First-principles data

We ran GGA-PBEsol on antimony diffusing interstitially in cubic gallium(III) phosphide (path: the lowest for long-range travel, charge +1) (remark: a rival form or path lies close; not checked against measurements) and found that its lowest principal value of the migration dipole tensor, P_saddle − ⟨P_ground⟩ with the ground state averaged over its orientations (positive when it dilates the lattice) is -9.4 eV, its intermediate principal value of the saddle-point elastic dipole tensor relative to the orientation-averaged ground state (positive = expansive) is -3.5 eV and its largest eigenvalue of ΔPij = Pij(saddle) − ⟨Pij(ground state)⟩ averaged over orientations (positive for lattice expansion) is 6.2 eV.
When the nickel–vacancy pair moving on the tantalum sublattice in B1 tantalum monocarbide (path: the lowest for long-range travel) is calculated with RPBE (remark: a rival form or path lies close; not checked against measurements), the lowest principal value of the migration dipole tensor, P_saddle − ⟨P_ground⟩ with the ground state averaged over its orientations (positive when it dilates the lattice) is 2.6 eV, the intermediate principal value of the saddle-point elastic dipole tensor relative to the orientation-averaged ground state (positive = expansive) is 11.6 eV and the largest eigenvalue of ΔPij = Pij(saddle) − ⟨Pij(ground state)⟩ averaged over orientations (positive for lattice expansion) is 25.3 eV.
We ran GGA-PBEsol on silver diffusing interstitially in zinc blende ZnS (path: the lowest for long-range travel, charge +1) (remark: a rival form or path lies close; an unconfirmed saddle; not checked against measurements) and found that its lowest principal value of the migration dipole tensor, P_saddle − ⟨P_ground⟩ with the ground state averaged over its orientations (positive when it dilates the lattice) is -0.7 eV, its intermediate principal value of the saddle-point elastic dipole tensor relative to the orientation-averaged ground state (positive = expansive) is 3.2 eV and its largest eigenvalue of ΔPij = Pij(saddle) − ⟨Pij(ground state)⟩ averaged over orientations (positive for lattice expansion) is 3.2 eV.
When indium diffusing interstitially in rhombohedral lanthanum aluminum oxide (path: the lowest for long-range travel within one plane, charge +1) is calculated with HSE (remark: rough, as the host's stress is far from linear; depends on the cell's size; a rival form or path lies close; not checked against measurements), the lowest principal value of the migration dipole tensor, P_saddle − ⟨P_ground⟩ with the ground state averaged over its orientations (positive when it dilates the lattice) is -9.6 eV, the intermediate principal value of the saddle-point elastic dipole tensor relative to the orientation-averaged ground state (positive = expansive) is -0.3 eV and the largest eigenvalue of ΔPij = Pij(saddle) − ⟨Pij(ground state)⟩ averaged over orientations (positive for lattice expansion) is 31.5 eV.
We ran r²SCAN on titanium diffusing interstitially in B3 aluminum arsenide (path: the lowest for long-range travel, charge +1) (remark: not checked against measurements) and found that its lowest principal value of the migration dipole tensor, P_saddle − ⟨P_ground⟩ with the ground state averaged over its orientations (positive when it dilates the lattice) is 2.6 eV, its intermediate principal value of the saddle-point elastic dipole tensor relative to the orientation-averaged ground state (positive = expansive) is 7.1 eV and its largest eigenvalue of ΔPij = Pij(saddle) − ⟨Pij(ground state)⟩ averaged over orientations (positive for lattice expansion) is 7.1 eV.
When the aluminum–vacancy pair moving on the silicon sublattice in zinc blende silicon carbide (path: the lowest for long-range travel, charge -1) is calculated with HSE (remark: a change of spin could lower the barrier; the pair may not be bound; not checked against measurements), the lowest principal value of the migration dipole tensor, P_saddle − ⟨P_ground⟩ with the ground state averaged over its orientations (positive when it dilates the lattice) is 5.9 eV, the intermediate principal value of the saddle-point elastic dipole tensor relative to the orientation-averaged ground state (positive = expansive) is 12.5 eV and the largest eigenvalue of ΔPij = Pij(saddle) − ⟨Pij(ground state)⟩ averaged over orientations (positive for lattice expansion) is 31.9 eV.
We ran GGA-PBEsol on beryllium diffusing interstitially in sinoite (disilicon dinitride oxide) (path: the lowest for long-range travel along one line, charge +2) (remark: a rival form or path lies close; not checked against measurements) and found that its lowest principal value of the migration dipole tensor, P_saddle − ⟨P_ground⟩ with the ground state averaged over its orientations (positive when it dilates the lattice) is -22.6 eV, its intermediate principal value of the saddle-point elastic dipole tensor relative to the orientation-averaged ground state (positive = expansive) is -15.1 eV and its largest eigenvalue of ΔPij = Pij(saddle) − ⟨Pij(ground state)⟩ averaged over orientations (positive for lattice expansion) is -8.3 eV.
We ran GGA-PBEsol on the gallium–vacancy pair moving on the yttrium sublattice in cubic yttrium(III) oxide (#206) (path: the lowest for long-range travel, charge -3) (remark: a rival form or path lies close; not checked against measurements) and found that its lowest principal value of the migration dipole tensor, P_saddle − ⟨P_ground⟩ with the ground state averaged over its orientations (positive when it dilates the lattice) is -2.7 eV, its intermediate principal value of the saddle-point elastic dipole tensor relative to the orientation-averaged ground state (positive = expansive) is 13.2 eV and its largest eigenvalue of ΔPij = Pij(saddle) − ⟨Pij(ground state)⟩ averaged over orientations (positive for lattice expansion) is 15.7 eV.